Al2GaCuRh2Hf3 [Cm, monoclinic] was studied in GAM (remark: doubtful: the average over energy may be far from the value at the Fermi level itself, and can even change the other way), where its DOS within ~0.4 eV of E_F equals 0.424 states/eV per atom. Within r²SCAN+D3(BJ), tin on the tantalum site (3-fold site) in hexagonal perovskite Ta4Ba5O15 (1/4 substitution) is found to have a net spin magnetic moment per cell of 1 μ_B and a largest atomic spin magnetic moment of 0.331 μ_B. Ga5InSr3Ba2 [P-6m2, hexagonal] was studied in PBEsol, where its DOS within ~0.4 eV of E_F equals 0.584 states/eV per atom. Within optPBE-vdW, the neutral arsenic self-interstitial in Pd5CoAs [P4/mmm, tetragonal] (28 atoms per supercell) is found to have a DOS within ~0.4 eV of E_F of 0.740 states/eV per atom, a spin polarisation in the vicinity of the Fermi level of -7.80 %, a net spin magnetic moment per cell of 1.536 μ_B and a largest atomic spin magnetic moment of 2.092 μ_B.